r2SCAN+rVV10 run on P42/nmc tetragonal Hf0.5Zr0.5O2, Sr on 6.25% of cation sites, compensating O vacancies on 3.12% of O sites, stress-free, one quasi-random Hf15Zr15Sr2O62 cell (remark: the tetragonal cell is distorted, and is tetragonal only on average) finished: ECN(Sr) = 6.9, mean bond distance of Sr to its bonded neighbours = 2.470 angstrom, ECN(Hf) = 6.6, mean bond distance of Hf to its bonded neighbours = 2.129 angstrom, ECN(Zr) = 6.8, mean bond distance of Zr to its bonded neighbours = 2.156 angstrom
DD-r2SCAN run on β-Ga2O3 (C2/m), In on Ga's site next to a vacancy of Ga, in its lowest form at each charge (remark: the supercell may bias an open shell's anisotropy; not checked against measurements) finished: minimum eigenvalue of the elastic dipole tensor P(q = -1), electron chemical potential at the VBM (positive for a defect that expands the host) = 1.0 eV, middle eigenvalue of the elastic dipole tensor, charge state -1, EF at the valence band maximum (positive for lattice expansion) = 7.4 eV, maximum eigenvalue of the elastic dipole tensor Pij for q = -1 and EF = E_VBM (positive = expansive) = 13.0 eV
r2SCAN+rVV10 on rev-vdW-DF2 geometries run on 4H-SiC(0001), with one OH on each top Si atom, ordered monolayer of the silanetriol C8H20O3Si (O-H* + R-Si(OH)3 → O-Si(OH)2R* + H2O, R = octyl) (remark: this kind of calculation missed its lab check; on the hexagonally stacked one of this polytype's two terraces; the silanes aren't cross-linked) finished: SAM packing density with the lowest energy per adsorbate (3.49 vs 4.07 vs 4.88) = 4.07 molecules/nm²
HSE06-D3(BJ)//r2SCAN+rVV10 run on amorphous Si3N4, surface groups: 4.3 NH2/nm² + 4.3 NH/nm², reaction Mo(CO)6 → Mo(CO)5* + CO at a full inhibitor layer of pivalic acid (bound by tBuCOOH + NH2* → C5H9O2* + NH3; 3.4 per nm²), 1.16 nm² cell (remark: not checked against measurements; from a constrained structure, not a true saddle; its edge-sharing tetrahedra may be unusually reactive; one patch of a glass that a learned potential made; the slab has a lower form) finished: ETS relative to the separated reactants = 5.93 eV, reaction barrier from the adsorbed state = 6.32 eV, shift of the transition-state energy by the inhibitor, inhibited less uninhibited surface, each at its best site = 5.44 eV
rev-vdW-DF2 run on star-C4 adsorbed on Si-terminated NiSi2(111), star-C4: three bare carbon atoms around a fourth (remark: the surface itself rearranges) finished: shortest interfacial C–Si bond, adsorbate C to surface Si = 1.83 angstrom, shortest interfacial C–Ni bond, adsorbate C to surface Ni = 2.01 angstrom, longest C–C bond in the adsorbed species = 1.46 angstrom
optB88-vdW//r2SCAN+rVV10 run on Si(100)-2×1 fully covered by H–Si–Si–OH dimers with the same orientation along the row, reaction Si-H* + MoO2Cl2 → Si-(MoO2Cl2·H)*, 1.18 nm² cell (remark: r2SCAN+rVV10 missed its lab check on barriers) finished: reaction barrier from the adsorbed state = 1.03 eV, ETS relative to the separated reactants = 0.05 eV
DFT-r2SCAN run on HfO2:Ba (Pca2₁, 3.12% cation-site substitution, 1.56% of O sites vacant for charge balance), stress-free, one quasi-random Hf31BaO63 cell (remark: not checked against measurements) finished: Hill-averaged bulk modulus = 204 GPa, shear modulus G (VRH) = 109 GPa
rev-vdW-DF2 run on loss of one O atom from adsorbed CH3CCHC(C)O to the Mo(321) surface, leaving CH3CCHCC* and O* finished: stretched C-O bond length in the TS geometry (bond breaking) = 1.90 angstrom, imaginary frequency of the transition state (magnitude, rigid slab) = 434 cm^-1, net adsorbate charge at the transition state from Bader analysis = -2.57 e, zero-point energy correction to the forward activation energy = -0.06 eV
r2SCAN ΔSCF on HSE06 geometries run on Al2O3/SiO2 gate stack on Si(001), Si atom (bonded to 2 O at 1.62 to 1.64 Å and 2 Si at 2.34 to 2.39 Å; 0.5 Å into the Si from the Si/SiO2 interface at the channel's upper face) in a stack (remark: atoms' shifts narrowly missed their lab check; one small model of the interface; the frozen core made Si's shifts 12% too large in test molecules) finished: Si 2p chemical shift from the average binding energy in the bulk-like region of the elemental Si = 1.81 eV
LDA on r2SCAN+rVV10 geometries run on Pca2_1 Hf0.5Zr0.5O2(001) ferroelectric capacitor with Si-terminated CoSi2(001) electrodes under short-circuit boundary conditions, 10 cation planes thick, ordered alloy, fluorite-type CoSi2 strained to fit the film, abrupt single-domain model, polarization counted from cubic fluorite (remark: the same calculation in HSE06 missed its lab check; the electrode is strained by up to 5.1%) finished: conduction-band offset from the electrode Fermi level (P away from the interface) = 1.23 eV, electron barrier Φe at the interface with positive bound polarization charge = 1.21 eV, depth of the valence-band maximum below the electrode Fermi level (P away from the interface) = 2.73 eV, depth of the valence-band maximum below the electrode Fermi level (P toward the interface) = 2.75 eV
r2SCAN on r2SCAN+rVV10 geometries run on bare Ru(0001), Ru atom (bonded to 4 O, and to Ru of the surface) of intact adsorbed RuO4, coverage 0.99 per nm² (remark: partly dissociated, with a bond stretched by over 18%; at best metastable, as a reacted form is lower) finished: ground-state QTAIM charge of Ru = 1.32 e, Bader charge of Ru with the core hole (hole charge included) = 0.91 e, screening electrons gained by the adsorbate with the core hole (Bader count, which overstates charge transfer) = 1.15
rev-vdW-DF2 run on BCl2 adsorbate on W(110) (remark: some starts fell apart, so it may be short-lived) finished: adsorbate net charge from Bader charge analysis = -0.88 e, work function shift on adsorption at 1 adsorbate per 1.14 nm² = -0.16 eV, highest unscaled harmonic adsorbate frequency ω_max = 633 cm^-1